DFT results

Task: estimate the PBEsol result for Ir4Bi4SeS3 [R3].
Answer: formation energy -0.3 eV per atom